First-principles data

| Formula | Symmetry | Functional | Lowest optical phonon at the zone centre (negative if imaginary) [cm⁻¹] |
|---|---|---|---|
| Mg6GaSn | No. 123 | HSE03 | 75.73 |